Calculated properties

Task: estimate the DFT-LDA result for a two-dimensional structure of Bi2Sb4SeTe8 in C2/m (2 layers).
Answer: CBM depth below vacuum 4.67 eV

Q: What does PBEsol+D3(BJ) give for the (001) surface of monazite-type strontium selenate (3.5 Å film)?
A: The CBM depth below vacuum is 2.86 eV.